compound; symmetry; system; functional; density of states within about 0.4 eV of the Fermi level [states/eV per atom]
Ti8Al4CN3; P-3m1; O dopant on a N site (ON) (site 2 of 2), 11.1% O; LDA; 0.447